formula & symmetry & functional & result \\
\hline
Li$_{2}$Sn$_{2}$BrCl$_{5}$ & P1 & DFT (PBEsol) & Hill-averaged shear modulus G$_{H}$ 7.19 GPa; VRH-averaged elastic modulus E 18.91 GPa; ν$_{VRH}$ 0.315; longitudinal sound speed in the polycrystalline material 2.789 km s⁻¹; transverse elastic wave velocity in the polycrystal 1.449 km s⁻¹ \\
CaAlNbIr$_{2}$ & I$\bar{4}$m2 & PET-OMat-S (machine-learned potential) & Hill-averaged shear modulus G$_{H}$ 38.12 GPa; VRH-averaged elastic modulus E 104.3 GPa; elastic stiffness coefficient c$_{11}$ 158.9 GPa; elastic stiffness coefficient c$_{12}$ 107.2 GPa; elastic stiffness coefficient c$_{13}$ 112.4 GPa; elastic stiffness coefficient c$_{33}$ 214.8 GPa \\
Y$_{5}$ScN$_{6}$ & C2/m & PET-MAD-S 1.6 (machine-learned potential) & Hill-averaged shear modulus G$_{H}$ 122.4 GPa; VRH-averaged elastic modulus E 288.8 GPa; ν$_{VRH}$ 0.180; longitudinal sound speed in the polycrystalline material 7.493 km s⁻¹; transverse elastic wave velocity in the polycrystal 4.682 km s⁻¹; elastic Debye temperature θ$_{D}$ 633.9 K \\
LiZnBO3 & P-1 & DFT (PBEsol) & Hill-averaged shear modulus G$_{H}$ 30.76 GPa; VRH-averaged elastic modulus E 78.92 GPa; ν$_{VRH}$ 0.283; longitudinal sound speed in the polycrystalline material 5.272 km s⁻¹; transverse elastic wave velocity in the polycrystal 2.901 km s⁻¹ \\